{"formula": "Pd2NiGa", "sg": "No. 123", "xc": "r²SCAN", "elastic stiffness coefficient c12 [GPa]": 141.2, "elastic stiffness coefficient c13 [GPa]": 161.3, "elastic stiffness coefficient c33 [GPa]": 215.7, "elastic stiffness coefficient c44 [GPa]": 91.12, "maximum local spin moment [μ_B]": 0.631, "isotropic Poisson ratio (VRH)": 0.343}